ordered Cs2Hf0.5Zr0.5I6 in R-3m, V(I)^0 (next to 1 Zr), 36-atom host supercell
functional: GGA-PBEsol
mean radial displacement of the defect's first coordination shell (positive outward): 0.383 angstrom
max. displacement of host atoms: 0.419 angstrom

C3 Hf4 N1 in R-3m, N(C)^0 (site 1 of 2), 32-atom host supercell
functional: GGA-PBEsol
mean radial displacement of the defect's first coordination shell (positive outward): 0.009 angstrom
max. displacement of host atoms: 0.026 angstrom

C2 Nb1 Zr1 in R-3m, V(Nb)^0, 28-atom host supercell
functional: r²SCAN
mean radial displacement of the defect's first coordination shell (positive outward): 0.116 angstrom
max. displacement of host atoms: 0.127 angstrom

C3 Ta1 Ti1 W1 in Pm, V(Ta)^0 (site 1 of 2), 24-atom host supercell
functional: GGA-PBE
mean radial displacement of the defect's first coordination shell (positive outward): 0.007 angstrom
max. displacement of host atoms: 0.151 angstrom

MgCd3Zn2O6 in P3m1, neutral O vacancy (site 3 of 6), 36-atom cell
functional: GGA-PBE
mean radial displacement of the defect's first coordination shell (positive outward): -0.065 angstrom
max. displacement of host atoms: 0.467 angstrom

ordered Ga0.5Al0.5Ni in Fm-3m, Al(Ni)^0, 32-atom host supercell
functional: GGA-PBE
mean radial displacement of the defect's first coordination shell (positive outward): 0.105 angstrom
max. displacement of host atoms: 0.115 angstrom

Al3V3N8 in P-6, neutral Al-on-V antisite, 28-atom cell
functional: GGA-PBEsol
remark: doubtful: a reported test of magnetic order or of stability may not show what is said of it
mean radial displacement of the defect's first coordination shell (positive outward): 0.089 angstrom
max. displacement of host atoms: 0.763 angstrom

Bi2 K1 in Fd-3m, V(Bi)^0, 24-atom host supercell
functional: GGA-PBE
mean radial displacement of the defect's first coordination shell (positive outward): 0.027 angstrom
max. displacement of host atoms: 0.060 angstrom

ordered Hf0.5Ti0.5CoSb in R3m, Hf(Sb)^0 (4-fold site), 24-atom host supercell
functional: GGA-PBEsol
mean radial displacement of the defect's first coordination shell (positive outward): -0.043 angstrom
max. displacement of host atoms: 0.087 angstrom

Cu1 Zn1 in R-3m, Zn(Cu)^0, 32-atom host supercell
functional: GGA-PBEsol
mean radial displacement of the defect's first coordination shell (positive outward): 0.020 angstrom
max. displacement of host atoms: 0.039 angstrom

ordered W0.875Mo0.125 in C2/m, V(Mo)^0, 32-atom host supercell
functional: r²SCAN
mean radial displacement of the defect's first coordination shell (positive outward): -0.017 angstrom
max. displacement of host atoms: 0.033 angstrom

ordered In0.8Ga0.2Sb in I-4, V(In)^0, 30-atom host supercell
functional: GGA-PBE
mean radial displacement of the defect's first coordination shell (positive outward): -0.368 angstrom
max. displacement of host atoms: 0.471 angstrom

O2 Zr1 in Ccce, V(Zr)^0, 24-atom simulation cell, +2% equibiaxial strain parallel to (110)
functional: GGA-PBEsol
mean radial displacement of the defect's first coordination shell (positive outward): 0.212 angstrom
max. displacement of host atoms: 0.279 angstrom

In2GaSbAs2 in P3m1, neutral Ga-on-Sb antisite (next to 3 Ga and 1 In), 36-atom cell
functional: r²SCAN
mean radial displacement of the defect's first coordination shell (positive outward): -0.177 angstrom
max. displacement of host atoms: 0.243 angstrom

ordered Cd0.25Hg0.25Zn0.5S in P3m1, V(S)^0 (next to 3 Hg and 1 Zn), 32-atom simulation cell, +2.4% equibiaxial strain parallel to (0001)
functional: GGA-PBEsol
mean radial displacement of the defect's first coordination shell (positive outward): -0.325 angstrom
max. displacement of host atoms: 0.572 angstrom

InGaAl2N4 in P-42m, neutral Ga vacancy, 32-atom cell
functional: r²SCAN
mean radial displacement of the defect's first coordination shell (positive outward): 0.266 angstrom
max. displacement of host atoms: 0.279 angstrom

Y2ScAlO6 in R3, neutral Y vacancy (site 2 of 2), 40-atom cell
functional: r²SCAN
mean radial displacement of the defect's first coordination shell (positive outward): 0.247 angstrom
max. displacement of host atoms: 0.346 angstrom

2H-SiC in P63mc, Si(C)^0, 36-atom simulation cell, -0.75% equibiaxial strain parallel to (0001)
functional: GGA-PBEsol
mean radial displacement of the defect's first coordination shell (positive outward): 0.256 angstrom
max. displacement of host atoms: 0.279 angstrom

ordered SbTe0.5Se0.5 in P3m1, V(Sb)^0 (site 1 of 6), 36-atom host supercell
functional: PBE+D3(BJ)
mean radial displacement of the defect's first coordination shell (positive outward): 0.072 angstrom
max. displacement of host atoms: 0.182 angstrom

Na3GdBr6 in R3, neutral Na vacancy (site 2 of 3), 30-atom cell
functional: GGA-PBE
mean radial displacement of the defect's first coordination shell (positive outward): 0.072 angstrom
max. displacement of host atoms: 0.179 angstrom

ordered Sn0.5Ge0.5O2 in Pmn21, V(Sn)^0, 24-atom host supercell
functional: GGA-PBEsol
mean radial displacement of the defect's first coordination shell (positive outward): 0.036 angstrom
max. displacement of host atoms: 0.327 angstrom

K6 O7 Si2 in P21/c, V(K)^0 (site 2 of 3), 30-atom host supercell
functional: r²SCAN
mean radial displacement of the defect's first coordination shell (positive outward): 0.157 angstrom
max. displacement of host atoms: 0.439 angstrom

Cd3 Se1 Te2 in C2, V(Te)^0, 24-atom host supercell
functional: GGA-PBEsol
mean radial displacement of the defect's first coordination shell (positive outward): -0.162 angstrom
max. displacement of host atoms: 1.200 angstrom

Ir1 Ru1 in P-6m2, Ru(Ir)^0, 36-atom host supercell
functional: GGA-PBEsol
mean radial displacement of the defect's first coordination shell (positive outward): -0.011 angstrom
max. displacement of host atoms: 0.012 angstrom

O2 Pb1 Sn1 in P4/nmm, Sn(Pb)^0, 32-atom simulation cell, +1.6% equibiaxial strain parallel to (001)
functional: rev-vdW-DF2
mean radial displacement of the defect's first coordination shell (positive outward): -0.081 angstrom
max. displacement of host atoms: 0.083 angstrom

Mo2 S3 Se3 W1 in Cm, V(Mo)^0 (next to 2 S and 4 Se), 27-atom host supercell
functional: PBE+D3(BJ)
mean radial displacement of the defect's first coordination shell (positive outward): -0.032 angstrom
max. displacement of host atoms: 0.178 angstrom

As2 Ge2 Te5 in P-3m1, V(Te)^0 (next to 3 As), 36-atom host supercell
functional: rVV10
mean radial displacement of the defect's first coordination shell (positive outward): -0.028 angstrom
max. displacement of host atoms: 0.291 angstrom

double perovskite Ba2ZnWO6, Zn(W)^0, 40-atom host supercell
functional: r²SCAN
mean radial displacement of the defect's first coordination shell (positive outward): 0.138 angstrom
max. displacement of host atoms: 0.138 angstrom

ordered Ge1.5Si1.5N4 in P-6, V(Si)^0, 28-atom host supercell
functional: GGA-PBE
mean radial displacement of the defect's first coordination shell (positive outward): 0.126 angstrom
max. displacement of host atoms: 0.251 angstrom

CuAu-ordered Al0.5In0.5As, V(As)^0, +2.4% biaxial strain in the (001) plane of the ordered structure, 32-atom supercell
functional: GGA-PBEsol
mean radial displacement of the defect's first coordination shell (positive outward): -0.145 angstrom
max. displacement of host atoms: 0.554 angstrom

ordered Bi2Se1.5Te1.5 in Pm, V(Bi)^0 (site 3 of 8), 40-atom host supercell
functional: PBE+D3(BJ)
mean radial displacement of the defect's first coordination shell (positive outward): -0.008 angstrom
max. displacement of host atoms: 0.916 angstrom

Na2 O4 Se1 in Fddd, Na(Se)^0, 28-atom host supercell
functional: GGA-PBEsol
mean radial displacement of the defect's first coordination shell (positive outward): 0.399 angstrom
max. displacement of host atoms: 0.569 angstrom